{"formula": "t-ZrO2 (110) slab in vacuum (P42/nmc, 6 cation layers)", "case": "indexed on a 3.6 × 3.6 × 5.2 Å cell, with 1 H2O taken up on each face per 26 Å² cell", "xc": "HSE06 on r2SCAN+rVV10 geometries", "remark": "the same calculation in r2SCAN+rVV10 missed its lab check; it may have no barrier to the lower form; only metastable", "γ_surf (mean of both faces, relative to the crystal and free H2O at 0 K) [J/m2]": 0.78, "adsorption energy per H2O relative to the bare film (negative if favorable) [eV]": -1.658}
{"formula": "freestanding (001)-oriented antipolar Pbca Hf0.5Zr0.5O2 thin film with a thickness of 8 cation layers", "case": "indexed on a 10.0 × 5.2 × 5.1 Å cell, Hf and Zr in alternate planes, bare", "xc": "one-shot HSE06 on r2SCAN+rVV10 orbitals and geometries", "remark": "not checked against measurements", "γ_surf (mean of both faces) [J/m2]": 1.75, "excess energy over the monoclinic bulk crystal (space group P21/c) [meV per cation]": 412.6, "energy of the parent bulk crystal relative to the bulk monoclinic (P21/c) phase [meV per cation]": 55.1}
{"formula": "unsupported 6-cation-layer HfO2 (100) slab cleaved from the centrosymmetric orthorhombic Pbcn phase", "case": "indexed on a 4.9 × 5.7 × 5.2 Å cell, with 1 HF taken up on each face per 30 Å² cell", "xc": "r2SCAN on r2SCAN+rVV10 geometries", "remark": "not checked against measurements", "γ_surf (mean of both faces, relative to the crystal and free HF at 0 K) [J/m2]": 0.67, "formation energy relative to monoclinic P21/c bulk and gas-phase HF at 0 K [meV per cation]": 299.6, "energy of the parent bulk crystal relative to the bulk monoclinic (P21/c) phase [meV per cation]": 92.7, "adsorption energy per HF relative to the bare film (negative if favorable) [eV]": -2.682}